crystal	system	method	remark	dissociation energy D_0 [eV]
gas-phase dissociation SiF3(Me-amd)⁺ → SiF2(Me-amd) + F⁺	Me-amd: N,N'-dimethylacetamidinato	ωB97M-V//ωB97X-D3(BJ)	not checked against measurements	15.89